Calculated properties

- (010) orthorhombic TaWSi surface (Ima2, no. 46), film thickness 9.0 Å: vdW-DF-cx (remark: doubtful: it includes the strain energy of another functional's geometry) surface energy 3.49 J/m^2
- (001) orthorhombic TaRhP surface (Pnma, no. 62), film thickness 7.1 Å: vdW-DF2 (remark: doubtful: it includes the strain energy of another functional's geometry) surface energy 1.37 J/m^2
- (100) tetragonal YTiGe surface (I4/mmm, no. 139), film thickness 4.0 Å: SevenNet-0 (machine-learned potential) surface energy 1.31 J/m^2
- Ag8Cu (R-3), (0001) surface, 6.9 Å film: GGA-PBEsol surface energy 1.00 J/m^2
- (100) tetragonal RhPt₃ surface (I4/mmm, no. 139), film thickness 7.8 Å: WC (remark: doubtful: it includes the strain energy of another functional's geometry) surface energy 2.47 J/m^2
- TiRuRhZn (F-43m), (110) surface, 6.4 Å film: r²SCAN surface energy 2.18 J/m^2
- (110) orthorhombic K₃NbSe₂Te₂ surface (Fmm2, no. 42), film thickness 16.2 Å: GGA-PBEsol surface energy 0.19 J/m^2
- (010) monoclinic Pb₃SeTe₂ surface (C2/c, no. 15), film thickness 13.4 Å: mBEEF (remark: doubtful: it includes the strain energy of another functional's geometry) surface energy 0.21 J/m^2
- (001) monoclinic KHgS surface (C2/m, no. 12), film thickness 21.3 Å: PET-OMAD-S (machine-learned potential) surface energy 0.15 J/m^2
- (11-20) rhombohedral TiTaNb₂C₃ surface (R3m, no. 160), film thickness 4.7 Å: r2SCAN+SOC (remark: doubtful: it includes the strain energy of another functional's geometry) surface energy 3.38 J/m^2
- (100) tetragonal V₂Sn surface (I4/mmm, no. 139), film thickness 6.5 Å: r²SCAN surface energy 2.04 J/m^2
- (110) orthorhombic MgScZr₂ surface (Pmm2, no. 25), film thickness 5.1 Å: GGA-PBEsol surface energy 1.33 J/m^2
- (100) tetragonal Sc₅SbTe₄ surface (I4/m, no. 87), film thickness 9.2 Å: PET-OMat-S (machine-learned potential) surface energy 0.46 J/m^2
- (110) tetragonal V₂Au₃ surface (P4/nmm, no. 129), film thickness 4.6 Å: r²SCAN (remark: not the ground state; doubtful) surface energy 1.16 J/m^2
- (100) monoclinic WTiSiGe₃ surface (C2, no. 5), film thickness 4.2 Å: GGA-PBEsol surface energy 1.31 J/m^2
- VNbO4 (I41/a), (001) surface, 5.1 Å film: HSE (remark: doubtful: it includes the strain energy of another functional's geometry) surface energy 0.49 J/m^2
- (110) tetragonal Pb₅Se₄Te surface (I4/mmm, no. 139), film thickness 12.4 Å: GGA-PBEsol surface energy 0.16 J/m^2
- (111) cubic Sc₂CrH₆ surface (Fm-3m, no. 225), film thickness 15.0 Å: GGA-PBEsol surface energy 1.10 J/m^2
- (10-10) hexagonal LaPtPdIn surface (P6₃mc, no. 186), film thickness 4.0 Å: r2SCAN+SOC surface energy 1.35 J/m^2
- (110) tetragonal V₃Al surface (P4/mmm, no. 123), film thickness 6.5 Å: SOGGA (remark: doubtful: it includes the strain energy of another functional's geometry) surface energy 2.68 J/m^2
- (101) tetragonal ScNi₂Ge₃ surface (I4/mmm, no. 139), film thickness 7.7 Å: HSE (remark: doubtful: it includes the strain energy of another functional's geometry) surface energy 1.54 J/m^2
- (100) tetragonal BaCoSi surface (P4/nmm, no. 129), film thickness 5.8 Å: MACE-MPA-0 (machine-learned potential) surface energy 0.77 J/m^2
- MgScCu2 (Fm-3m), (110) surface, 8.9 Å film: r²SCAN surface energy 1.32 J/m^2
- Mg2Cd3S2Se3 (Cm), (010) surface, 4.2 Å film: HISS (remark: doubtful: it includes the strain energy of another functional's geometry) surface energy 0.38 J/m^2